Calculated properties

[HSE06-D3(BJ)//r²SCAN+rVV10] α-cristobalite SiO₂(101) with a surface F concentration of 4.9 × 10¹⁴ atoms/cm², etch step (*O)SiF3 + H(g) → *OH + SiF3(g) (H• breaking the last Si-O back bond, from the O side; once the site has reacted with 2 HF), in-plane cell area of 1.63 nm²: computed gap of the thin slab with its surface states (before the step) = 8.10 eV, highest occupied level of the slab (before the step, relative to vacuum) = -10.12 eV, lowest unoccupied level of the slab (before the step, relative to vacuum) = -2.02 eV, computed gap of the thin slab with its surface states (at the transition state) = 3.24 eV, computed gap of the thin slab with its surface states (after the step, with any gaseous product gone) = 8.05 eV, highest occupied level of the slab (after the step, with any gaseous product gone, relative to vacuum) = -10 eV